We ran HSE06 on a Si vacancy with added 3 H near the interface of SiO2 on the polar faces of 4H-SiC (0.7 Å deep in 4H-SiC, interface 1, Si-face (0001) 4H-SiC/SiO₂) (remark: one site in one model; the passivant doesn't stay bonded at the defect; the defect moves or rebonds away from this site; its rebonding leaves an atom further out short of a bond; its depth differs with its charge) and found that its net spin moment (charge state +4) is 1 μB and its largest Hirshfeld spin of one atom, on C (charge state +4) is 0.55 μB. We ran HSE06 on V_O near the a-La₂O₃/a-SiO₂ interface (z = 4.9 Å into a-La₂O₃ (z = 0 at interface 2), bonding neighbors: 4 La) (remark: one site in one model) and found that its net spin moment (charge state +1) is 1 μB, its shortest distance across the vacancy, La-La (charge state +1) is 3.71 Å and its largest Hirshfeld spin of one atom, on La (charge state +1) is 0.26 μB. When an O vacancy with added N near the interface of amorphous Al2O3 on ZnO(11-20) (0.5 Å into the ZnO from interface 1) is calculated with HSE06 (remark: one site in one model), the net spin moment (charge state +1) is 0.00 μB, the length of the N atom's shortest bond, to O (charge state +1) is 1.582 Å and the intrinsic atomic orbital (IAO) charge of the N atom (charge state +1) is -0.97 e. When substitutional N_O near the interface of SiO₂ on a Si₃N₄ substrate (z = 1.4 Å into a-SiO₂ (z = 0 at interface 2), bonding neighbors: 2 Si) is calculated with HSE06 (remark: one site in one model), the net spin moment (charge state +1) is 0.00 μB, the length of the N atom's shortest bond, to N (charge state +1) is 1.476 Å and the intrinsic atomic orbital (IAO) charge of the N atom (charge state +1) is -0.72 e. When a Si dangling bond (backed by three O) with Sb in place of the Si near the interface of nitrided SiO2 on Si(001) (distance from interface 1 into the amorphous SiO₂: 5.9 Å) is calculated with HSE06 (remark: one site in one model), the net spin moment (charge state 0) is 0.00 μB, the length of the Sb atom's shortest bond, to O (charge state 0) is 1.947 Å and the intrinsic atomic orbital (IAO) charge of the Sb atom (charge state 0) is 1.55 e. We ran HSE06 on interstitial H near the interface of Al2O3 on 4H-SiC(0001) (5.1 Å into the 4H-SiC from interface 2, the C face, (000-1), of 4H-SiC against Al2O3, bonded to 1 C + 1 Si at charge +1, bonded to 3 Si at charge -1) (remark: one site in one model) and found that its net spin moment (charge state 0) is 1 μB, its length of the H atom's shortest bond, to C (charge state 0) is 1.085 Å, its intrinsic atomic orbital (IAO) charge of the H atom (charge state 0) is 0.12 e and its largest Hirshfeld spin of one atom, on Si (charge state 0) is 0.29 μB. When a lone NO molecule on substrate-free graphene with a C6 ring vacancy whose 6 perimeter carbon sites are occupied by oxygen (in its physisorption well on the way in) is calculated with RPBE-D3(0) on r2SCAN+rVV10 geometries, the net spin moment is 1 μB. When extra O atom at an interstitial site near the amorphous Al₂O₃/amorphous InGa₃Zn₂O₈ interface (2.2 Å inside amorphous InGa₃Zn₂O₈ from interface 1, 1×Al + 1×In + 1×Zn bonding in charge state +2, 2×Al + 1×Ga + 1×Zn in charge state -2) is calculated with HSE06 (remark: one site in one model; the defect moves or rebonds away from this site; its depth differs with its charge), the net spin moment (charge state -2) is 0.00 μB, the length of the O atom's shortest bond, to Al (charge state -2) is 1.892 Å and the intrinsic atomic orbital (IAO) charge of the O atom (charge state -2) is -0.96 e. We ran HSE06 on an adatom of Ti on free-standing monolayer WS2 (2H) under 2% biaxial compression (remark: the same atoms are lower as another defect; such sites, shapes and spins missed their lab check) and found that its net spin moment (charge -1) is 5 μB, its distance from the Ti atom to its nearest neighbour, S (charge -1) is 2.35 Å, its height of the Ti atom above the sheet's outer atomic plane (charge -1) is 1.50 Å and its Bader charge of the Ti atom (charge -1) is 0.94 e. When Si on Al's site near the interface of Al2O3 on Si(001) (1.6 Å deep in a-Al₂O₃ on the lower Si(001) face, interface 2, 4 O neighbours) is calculated with HSE06 (remark: one site in one model), the net spin moment (charge state +1) is 0.00 μB, the length of the Si atom's shortest bond, to O (charge state +1) is 1.571 Å and the intrinsic atomic orbital (IAO) charge of the Si atom (charge state +1) is 1.81 e. When substitutional Si on the Ga site in freestanding GaTe monolayer is calculated with HSE06 (remark: such sites, shapes and spins missed their lab check), the net spin moment (charge +1) is 0.0 μB, the distance from the Si atom to its nearest neighbour, Ga (charge +1) is 2.45 Å, the Bader charge of the Si atom (charge +1) is 0.59 e, the net spin moment (charge 0) is 1 μB, the distance from the Si atom to its nearest neighbour, Ga (charge 0) is 2.48 Å and the Bader charge of the Si atom (charge 0) is 0.40 e. We ran HSE06 on zinc on the hafnium site near the interface of a-HfO₂ on a-InGaZnO₄ (z = 0.5 Å into a-HfO₂ (z = 0 at interface 2), bonding neighbors: 8 O) (remark: one site in one model) and found that its net spin moment (charge state +1) is 1 μB, its length of the Zn atom's shortest bond, to O (charge state +1) is 1.998 Å, its intrinsic atomic orbital (IAO) charge of the Zn atom (charge state +1) is 1.52 e and its largest Hirshfeld spin of one atom, on O (charge state +1) is 0.47 μB. When near-interface O interstitial in GeO₂/Ge(001) (interface 1, 1.2 Å deep in Ge, 2 bonded Ge neighbours when charged 0, 2 when charged -2) is calculated with HSE06 (remark: one site in one model; the defect moves or rebonds away from this site), the net spin moment (charge state 0) is 0.00 μB, the length of the O atom's shortest bond, to Ge (charge state 0) is 1.757 Å and the intrinsic atomic orbital (IAO) charge of the O atom (charge state 0) is -0.85 e. We ran HSE06-D3(BJ) on r2SCAN+rVV10 geometries on a single F atom on suspended graphene containing a Stone–Wales defect (permeation TS) (remark: bonds of the sheet break open) and found that its net spin moment is 1 μB. When V_Ga near the SiO₂/GaN(11̄00) interface (3.4 Å from the interface 2 plane, in GaN, coordinated to 4 N) is calculated with HSE06 (remark: one site in one model; the defect moves or rebonds away from this site), the net spin moment (charge state +2) is 1 μB, the shortest distance across the vacancy, N-N (charge state +2) is 1.35 Å and the largest Hirshfeld spin of one atom, on N (charge state +2) is 0.38 μB. When a Ga dangling bond (backed by three N) with added O near the interface of Si3N4 on the polar faces of GaN (0.6 Å into the GaN from interface 1, the Ga face, (0001), of GaN against Si3N4) is calculated with HSE06 (remark: one site in one model; the passivant also bonds to other atoms; the defect moves or rebonds away from this site), the net spin moment (charge state 0) is 1 μB, the length of the O atom's shortest bond, to Si (charge state 0) is 1.610 Å, the intrinsic atomic orbital (IAO) charge of the O atom (charge state 0) is -0.88 e and the largest Hirshfeld spin of one atom, on N (charge state 0) is 0.39 μB. When extra O atom at an interstitial site near the amorphous Al₂O₃/amorphous In₃GaZn₂O₈ interface (interface 1, 2.4 Å into a-In₃GaZn₂O₈, bonds to 2 Ga + 1 O (q = +2) and to 2 Ga + 1 Zn (q = -2)) is calculated with HSE06 (remark: one site in one model; its depth differs with its charge), the net spin moment (charge state -2) is 0.00 μB, the length of the O atom's shortest bond, to Ga (charge state -2) is 1.836 Å and the intrinsic atomic orbital (IAO) charge of the O atom (charge state -2) is -0.93 e. When a Si vacancy with added H near the interface of Si3N4 on Si(001) (3.8 Å into the Si from interface 1) is calculated with HSE06 (remark: one site in one model), the net spin moment (charge state 0) is 1 μB, the length of the H atom's shortest bond, to Si (charge state 0) is 1.493 Å, the intrinsic atomic orbital (IAO) charge of the H atom (charge state 0) is -0.09 e and the largest Hirshfeld spin of one atom, on Si (charge state 0) is 0.49 μB. When a near-interface As vacancy at Al₂O₃ on cation-terminated In₀.₅Ga₀.₅As(001) (distance into In₀.₅Ga₀.₅As from interface 1 of 2.0 Å, interface 1 being the upper (001) face of In₀.₅Ga₀.₅As with cation termination, against Al₂O₃, neighbours 2 Ga + 2 In) is calculated with HSE06 (remark: one site in one model), the net spin moment (charge state +3) is 0.00 μB and the shortest distance across the vacancy, Ga-In (charge state +3) is 5.06 Å. When near-interfacial V_O defect with one N atom added, a-HfO₂ on a-In₃GaZn₂O₈ (distance from interface 2 into the amorphous HfO₂: 0.0 Å) is calculated with HSE06 (remark: one site in one model), the net spin moment (charge state +5) is 0.00 μB, the length of the N atom's shortest bond, to O (charge state +5) is 1.227 Å and the intrinsic atomic orbital (IAO) charge of the N atom (charge state +5) is 0.32 e. We ran HSE06-D3(BJ) on r2SCAN+rVV10 geometries on one H atom on free-standing monolayer h-BN with a 21.8° tilt grain boundary of pentagons and heptagons containing B–B bonds (as landed from below on the face-asymmetric relaxed defect (upper side defined)) and found that its net spin moment is 1 μB. We ran HSE06 on an O vacancy near the monoclinic-ZrO₂(001)/amorphous-SiO₂ interface (in monoclinic ZrO₂, 0.8 Å from interface 2, at a 2-Zr coordinated site) (remark: one site in one model) and found that its net spin moment (charge state +2) is 0.00 μB and its shortest distance across the vacancy, Zr-Zr (charge state +2) is 4.18 Å. When oxygen vacancy (V_O) in the vicinity of the HfO₂/GaN(0001) interface (4.7 Å into amorphous HfO₂ from interface 2 (N face, (0001̄), of GaN), site bonded to 3 Hf) is calculated with HSE06 (remark: one site in one model), the net spin moment (charge state 0) is 0.00 μB and the shortest distance across the vacancy, Hf-Hf (charge state 0) is 3.26 Å. When an O vacancy with 2 N in place of 2 O beside it near the interface of amorphous HfO2 on monolayer WS2 (distance from interface 1 into the amorphous HfO₂: 1.1 Å) is calculated with HSE06+D3(BJ) (remark: one site in one model; involves a charge at which two N have bonded as N2 or its anion; the defect moves or rebonds away from this site), the net spin moment (charge state +5) is 1 μB and the largest Hirshfeld spin of one atom, on N (charge state +5) is 0.35 μB.